amorphous In-Ga-Zn oxide (In:Ga:Zn = 2:1:3), O vacancy (charge +2) / r²SCAN (remark: not checked against measurements; a learned potential made the glass; with the core hole its sign may differ; some sites include a lasting rearrangement of the glass) / scatter (1σ) of the initial-state O 1s binding-energy shift (among 30 sites, each averaged over the O within 4 Å of the defect, relative to the same atoms without it) 0.13 eV
amorphous mixed oxide of indium, gallium and zinc in the atomic proportions 4:1:1, O vacancy holding one H (charge -1; with two electrons trapped on metals) / r²SCAN (remark: not checked against measurements; a learned potential made the glass; with the core hole its sign may differ; most sites may ionize in a larger cell; some sites aren't minima in HSE06; some sites include a lasting rearrangement of the glass; most sites are probably less stable than at charge +1) / scatter (1σ) of the initial-state O 1s binding-energy shift (among 23 sites, each averaged over the O within 4 Å of the defect, relative to the same atoms without it) 0.06 eV
amorphous mixed oxide of indium, gallium and zinc in the atomic proportions 2:2:1, interstitial H (charge -1) / r²SCAN (remark: not checked against measurements; a learned potential made the glass; with the core hole its sign may differ; some sites aren't minima in HSE06; some sites include a lasting rearrangement of the glass; most sites probably have a lower form) / scatter (1σ) of the initial-state O 1s binding-energy shift (among 32 sites, each averaged over the O within 4 Å of the defect, relative to the same atoms without it) 0.09 eV